First-principles data

Calculations on SrBi(BF4)F6 (P21/c, No. 14) with r2SCAN yield a nearest neighbours (B–F) of 1.40 Å, a nearest neighbours (Bi–F) of 1.97 Å and a nearest neighbours (Sr–F) of 2.46 Å.

Calculations on CeNi2Sn2 (P4/nmm, No. 129) with r2SCAN yield a nearest neighbours (Ni–Sn) of 2.50 Å and a nearest neighbours (Ce–Ni) of 3.27 Å.

Calculations on Tl2NpPuSe4 (P2/m, No. 10) with r²SCAN+rVV10 yield a nearest neighbours (Np–Se) of 2.93 Å, a nearest neighbours (Pu–Se) of 2.93 Å and a nearest neighbours (Tl–Se) of 3.31 Å.

Calculations on NaGa(SO4)2 (C2/m, No. 12) with r2SCAN yield a nearest neighbours (S–O) of 1.44 Å, a nearest neighbours (Ga–O) of 1.92 Å and a nearest neighbours (Na–O) of 2.39 Å.

Calculations on Ba2Au4Ga3Ge (P-4m2) with r2SCAN yield a nearest neighbours (Au–Ga) of 2.65 Å, a nearest neighbours (Au–Ge) of 2.69 Å and a nearest neighbours (Ba–Ga) of 3.46 Å.

Calculations on Zr2Cu2Si3 (Cmcm) with r2SCAN yield a nearest neighbours (Si–Si) of 2.30 Å, a nearest neighbours (Cu–Si) of 2.31 Å and a nearest neighbours (Zr–Si) of 2.73 Å.

With r2SCAN, we obtain for Y2Cu3Ga5 (Ibam, No. 72) a nearest neighbours (Cu–Ga) of 2.35 Å and a nearest neighbours (Y–Ga) of 2.99 Å.

Calculations on Tl2BaThSe4 (P2/m, No. 10) with r²SCAN+rVV10 yield a nearest neighbours (Th–Se) of 2.87 Å, a nearest neighbours (Ba–Se) of 3.20 Å and a nearest neighbours (Tl–Se) of 3.23 Å.

Calculations on C19H17NS (P-1) with r²SCAN+rVV10 yield a nearest neighbours (H–N) of 1.01 Å, a nearest neighbours (C–H) of 1.08 Å, a nearest neighbours (C–C) of 1.39 Å and a nearest neighbours (N–S) of 1.69 Å.

Calculations on Fr2LiTaTe4 (Fddd) with r²SCAN+rVV10 yield a nearest neighbours (Ta–Te) of 2.61 Å, a nearest neighbours (Li–Te) of 2.75 Å and a nearest neighbours (Fr–Te) of 3.92 Å.

With r2SCAN, we obtain for Ta6FeIn (Pm-3) a nearest neighbours (Ta–Ta) of 2.53 Å, a nearest neighbours (Ta–Fe) of 2.89 Å and a nearest neighbours (Ta–In) of 2.92 Å.

With r²SCAN+U+rVV10, we obtain for Cr3TeI6Br (P3m1) a nearest neighbours (Cr–Br) of 2.68 Å, a nearest neighbours (Cr–Te) of 2.72 Å and a nearest neighbours (Cr–I) of 2.75 Å.